| Formula | Space group | Functional | Result |
|---|---|---|---|
| KLiCuF6 | C2/m | DFT-r2SCAN | mean atomic volume 12.9 Å^3/atom |
| YInSe3 | R3m | r2SCAN+rVV10 | m_n* parallel to the (001) plane 0.20 m_0; conduction-band effective mass along c 0.23 m_0 |